Simulation summary

DFT-PBEsol predicts that a S atom occupying an O lattice site (S_O) in a sheet of Sr2ZnO2I2 (1 of 8 replaced) has an electron affinity (EA) of 3.62 eV. DFT-HSE06 gives In2GaAl2As5(1 0 0) surface (#5) (9.2 Å slab) an electron affinity (EA) of 3.48 eV.